Calculations on K2ScSbTe3S [Pm, No. 6] (-1.2% strain applied along the [001] axis) with PBEsol (remark: without LO-TO splitting) yield a highest phonon wavenumber at q = 0 (without LO–TO splitting) of 241 cm⁻¹. Calculations on Ba2SnPbO6 [C2/m, No. 12] (+1% strain applied along the [100] axis) with HSE06 (remark: without LO-TO splitting) yield a highest phonon wavenumber at q = 0 (without LO–TO splitting) of 712 cm⁻¹.